- monoclinic In2TeS4 (#12): rVV10 lowest zone-center optical phonon frequency (negative if imaginary) -43.87 cm-1
- trigonal Fe-Ga compound Fe2Ga3 (#164): DFT-HSE06 lowest zone-center optical phonon frequency (negative if imaginary) 69.93 cm-1
- Be2SnGeBi2As2 (C2): DFT-r2SCAN lowest zone-center optical phonon frequency (negative if imaginary) 58.37 cm-1
- hexagonal ordered Al0.5Ga0.5 (#187): DFT-PBEsol lowest zone-center optical phonon frequency (negative if imaginary) 76.18 cm-1
- BaS2 (Immm), +3.6% biaxial strain in the (010) plane: AM05 lowest zone-center optical phonon frequency (negative if imaginary) 95.44 cm-1
- orthorhombic antimony selenide (#62), -3% biaxial strain in the (100) plane: r2SCAN+D3(BJ) lowest zone-center optical phonon frequency (negative if imaginary) 16.26 cm-1
- orthorhombic Y-La-Cu compound YLaCu (#63): DFT-HSE06 lowest zone-center optical phonon frequency (negative if imaginary) 54.91 cm-1
- monoclinic arsenic triselenide (As2Se3) (#12), -1.5% uniaxial strain along [010], other dimensions held: HSE06+D3(BJ) lowest zone-center optical phonon frequency (negative if imaginary) 54.84 cm-1
- rhombohedral K2TlAsCl6 (#146), +1.6% biaxial strain in the (11-20) plane, other dimensions held: DFT-r2SCAN lowest zone-center optical phonon frequency (negative if imaginary) 25.46 cm-1
- RaTiO3 (Pm-3m): DFT-PBEsol lowest zone-center optical phonon frequency (negative if imaginary) -266.7 cm-1, one-third of the trace of the high-frequency dielectric tensor 6.937, direction-averaged n(0) 2.634, birefringence (ne − no) 0.000
- tetragonal ordered NiAl0.5Ga0.5 (#123): PET-OMat-S (machine-learned potential) lowest zone-center optical phonon frequency (negative if imaginary) 103.0 cm-1
- Zr3CuAu2Ga3Sn3 (P-1), -3% biaxial strain in the (010) plane: DFT-PBEsol lowest zone-center optical phonon frequency (negative if imaginary) 40.32 cm-1
- Zr2CdN (Cmcm): DFT-HSE06 lowest zone-center optical phonon frequency (negative if imaginary) 61.10 cm-1
- monoclinic silver sodium indium iodide (Ag2NaInI4) (#10): DFT-r2SCAN lowest zone-center optical phonon frequency (negative if imaginary) 20.96 cm-1, one-third of the trace of the high-frequency dielectric tensor 5.819, direction-averaged n(0) 2.412
- trigonal magnesium cadmium zinc sulfide (MgCd2Zn3S6) (#156): DFT-PBEsol lowest zone-center optical phonon frequency (negative if imaginary) 29.34 cm-1, one-third of the trace of the high-frequency dielectric tensor 5.863, direction-averaged n(0) 2.421
- monoclinic Sn2TaSe4Te2 (#12): r2SCAN+D3(BJ) lowest zone-center optical phonon frequency (negative if imaginary) -48.19 cm-1
- cubic lead titanium fluoride (PbTiF6) (#225): vdW-DF-cx lowest zone-center optical phonon frequency (negative if imaginary) -69.38 cm-1
- orthorhombic CSi4 (#74): DFT-PBEsol lowest zone-center optical phonon frequency (negative if imaginary) -629.5 cm-1
- tetragonal hafnium rhodium platinum silicide (HfRhPtSi) (#119): DFT-PBEsol lowest zone-center optical phonon frequency (negative if imaginary) 62.72 cm-1
- orthorhombic zinc bismuth iodide (ZnBiI) (#63), +0.8% uniaxial strain along [001]: r2SCAN+D3(BJ) lowest zone-center optical phonon frequency (negative if imaginary) 13.18 cm-1
- Hf2ZrPb3 (Cmmm): DFT-r2SCAN lowest zone-center optical phonon frequency (negative if imaginary) 48.52 cm-1
- tetragonal Fr5HBr4 (#87): PET-MAD-S 1.6 (machine-learned potential) lowest zone-center optical phonon frequency (negative if imaginary) -220.1 cm-1
- cubic Ti-Cu-Al compound TiCu2Al (#225), +1.6% biaxial strain in the (001) plane: DFT-PBEsol lowest zone-center optical phonon frequency (negative if imaginary) 139.1 cm-1
- Be4CdTe5 (I-4m2), -1.6% uniaxial strain along [001]: DFT-PBEsol lowest zone-center optical phonon frequency (negative if imaginary) 39.51 cm-1
- tetragonal Mg-Sc-Sn compound Mg2ScSn (#123): CHGNet 0.3.0 (machine-learned potential) lowest zone-center optical phonon frequency (negative if imaginary) 42.21 cm-1
- cubic rubidium vanadium chloride (RbVCl6) (#216): DFT-PBEsol lowest zone-center optical phonon frequency (negative if imaginary) 30.97 cm-1, birefringence (ne − no) 0.000
- MgLaScCd (F-43m), -1% uniaxial strain along [100]: DFT-PBEsol lowest zone-center optical phonon frequency (negative if imaginary) 99.16 cm-1
- trigonal barium magnesium copper arsenide (Ba3Mg2Cu2As4) (#164): DFT-PBEsol lowest zone-center optical phonon frequency (negative if imaginary) 47.75 cm-1
- tetragonal Ta-Cr compound Ta3Cr (#123), +2% biaxial strain in the (100) plane, other dimensions held: DFT-PBEsol lowest zone-center optical phonon frequency (negative if imaginary) 86.69 cm-1
- orthorhombic strontium magnesium oxide (Sr2Mg3O5) (#71), +0.8% uniaxial strain along [001]: DFT-HSE06 lowest zone-center optical phonon frequency (negative if imaginary) -101.0 cm-1
- tetragonal Fe-Co compound Fe2Co (#139): HISS lowest zone-center optical phonon frequency (negative if imaginary) 252.5 cm-1
- Y2S2BrI (Pmm2): r2SCAN+D3(BJ) lowest zone-center optical phonon frequency (negative if imaginary) 43.86 cm-1